DFT results

With PBE, we obtain for antiperovskite Na3OCl ((001)-plane biaxial strain: +2%) an energy relative to the unstrained cell of 3.378 meV/atom and a mean in-plane stress, positive in tension of 1.365 GPa.
With MACE-MPA-0 (machine-learned potential), we obtain for HfZrTi2O8 (No. 21) (+1.6% strain along the [001] axis, no transverse cell relaxation) an energy relative to the unstrained cell of 2.605 meV/atom and a uniaxial stress, positive in tension of 3.876 GPa.
With PET-MAD-S 1.6 (machine-learned potential), we obtain for AlInGa2O6 (P-3m1) (-0.5% biaxial strain in the (0001) plane) an energy relative to the unstrained cell of 0.746 meV/atom and a mean in-plane stress, positive in tension of -2.288 GPa.
Calculations on GeSi3 (Pmn21) (+1.5% biaxial strain in the (001) plane, other dimensions held) with LDA yield an energy relative to the unstrained cell of 5.880 meV/atom and a mean in-plane stress, positive in tension of 3.029 GPa.
With PBE, we obtain for Ga (I-43d) (-1.5% uniaxial strain along [110]) (remark: doubtful) an energy relative to the unstrained cell of -0.165 meV/atom.
Calculations on H2Mg2SiO5 (No. 44) (+2% biaxial (001) strain at constant perpendicular cell length) with r2SCAN yield an energy relative to the unstrained cell of 5.119 meV/atom and a mean in-plane stress, positive in tension of 3.881 GPa.
With PBEsol, we obtain for Li6AsO5Cl (F-43m) (+2.25% biaxial strain in the (001) plane) an energy relative to the unstrained cell of 2.947 meV/atom and a mean in-plane stress, positive in tension of 2.075 GPa.
With vdW-DF-cx, we obtain for CdHgSSe (No. 160) ((0001)-plane biaxial strain: -4.5%) an energy relative to the unstrained cell of 27.16 meV/atom and a mean in-plane stress, positive in tension of -3.518 GPa.